compound, space group, theory, result
tetragonal LiCoGaF6, #102, r2SCAN+U, average cobalt spin moment with its induced spin polarisation included 3 Bohr magnetons
rhombohedral Ni3PaO6, #146, r2SCAN+U, maximum spin moment within an atomic sphere 1.69 Bohr magnetons
tetragonal Y2ZrIr4Ga3, #115, DFT (r2SCAN), avg. Bader charge (Y) 1.84 e; avg. Bader charge (Zr) 1.62 e; avg. Bader charge (Ir) -1.52 e; avg. Bader charge (Ga) 0.26 e
monoclinic YPd8P2, #12, DFT (r2SCAN), imaginary part of the interband dielectric function at 3 eV 10; imaginary part of the interband dielectric function at 5 eV 5.5